First-principles data

## amorphous InGaZnO4 (cooled at 270 K/ps), Ga atom (bonded to 5 O at 1.87 to 2.21 Å), defect-free, quenched sample 4
r2SCAN with semicore states results
remark: such values missed their lab check; a learned potential made the glass
quadrupole coupling C_Q of ⁷¹Ga: -25.6 MHz

## adsorbed HBr on bare Ru(0001), coverage 0.99 per nm², reacted: split into Br (on Ru) and H (on Ru), 1 Br-H bond opened
r2SCAN+rVV10 results
remark: this method missed its lab check; other products may be lower
reactive adsorption energy from the gas (negative if exothermic): -2.94 eV

## diamond cubic Si in Fd-3m, Au on Si's site next to B on Si's site, charge 0, spin 1, about C1 symmetry, nucleus: Si with 4 Si at 2.35 to 2.39 Å, 3.6 Å from the atom with the most spin, mean of 2 alike
HSE06 results
remark: the ground state is unsure; the isotropic part lacks core polarization
principal ²⁹Si hyperfine value (smallest in size): -17.5 MHz
principal ²⁹Si hyperfine value (middle in size): -17.8 MHz
principal ²⁹Si hyperfine value (largest in size): -27.8 MHz

## amorphous ternary oxide containing gallium and zinc in a mole ratio of 1 to 1, O atom (bonded to 1 Ga and 2 Zn; 1.93 Å from the defect) at interstitial H (charge -1; as a hydroxyl; nearest metals Ga at 2.3 Å, Zn at 2.5 Å, Zn at 2.8 Å, Zn at 2.9 Å and Zn at 3.0 Å)
HSE06 on r2SCAN geometries results
remark: such values missed their lab check; a learned potential made the glass; metals trap two of the electrons, and in HSE06 such forms are almost never as stable as charge +1; includes a lasting rearrangement of the glass
quadrupole coupling C_Q of ¹⁷O: 3.52 MHz

## amorphous In-Ga-Zn oxide (In:Ga:Zn = 1:1:4), O atom (bonded to 1 In, 1 Ga and 2 Zn; 3.27 Å from the defect) at an O vacancy holding one H (charge -1; as H on metal; the missing O was bonded to 1 Ga and 2 Zn; nearest metals Zn at 1.6 Å, Zn at 1.7 Å, Zn at 2.1 Å, Zn at 2.2 Å and Zn at 3.3 Å)
r2SCAN results
remark: not checked against measurements; a learned potential made the glass; it may ionize in a larger cell; metals trap two of the electrons, and in HSE06 such forms are almost never as stable as charge +1; includes a lasting rearrangement of the glass; without the cell's charged background, about 0.2 eV higher per unit of positive charge; with the core hole its sign may differ
initial-state O 1s binding-energy shift (relative to its element's mean in the defect-free film): 0.40 eV
initial-state O 1s binding-energy shift (relative to the same atom without the defect): -0.34 eV

## CH2CCHC(CH2)O* + O* → CH2C(O)CHCCH* + OH* on Mo(110)
optB88-vdW//rev-vdW-DF2 results
remark: not checked against measurements
reaction energy (each species adsorbed separately): 0.36 eV

## the aqueous oxidation of the Ge-Si bond of Ge(SiH3)(OH)2-SiH3 (a cluster model of SiGe) by H2O2, 4 further explicit waters, etchant at 1 mol/L, multistep oxidation
r2SCAN-D4/SMD//B3LYP-D4 results
remark: this method missed its lab check
Gibbs energy of the reactant complex relative to the separated reactants (25 °C): 10.3 kJ/mol
Gibbs energy of the intermediate relative to the separated reactants (with the bond whole, 25 °C): 61.6 kJ/mol
Gibbs energy of the second transition state relative to the separated reactants (Ge-O forms, Ge-Si breaks, O-O breaks and 3 H transfers, 25 °C): 50.1 kJ/mol
Gibbs energy of the product complex relative to the separated reactants (25 °C): -437.6 kJ/mol

## adsorbed AsH3 on TMS-capped α-cristobalite SiO2(101), 2.4 O-TMS/nm² and 2.4 OH/nm², coverage 0.61 × 10¹⁴ cm⁻², molecular state
r2SCAN+rVV10 results
remark: not checked against measurements; one of several forms of this termination
adsorption energy (negative if bound): -0.33 eV